* NH-bridged silicon dimer terminated by H3C (left) and CCH (right) at a strain of +1.5%: r2SCAN ΔSCF with a full core hole ΔEB(N 1s) -1.02 eV, Si 2p chemical shift for the right-hand atom 1.19 eV
* CeRu2C2 in Fddd, orthorhombic: DFT (r2SCAN) cell volume per atom 14 Å^3/atom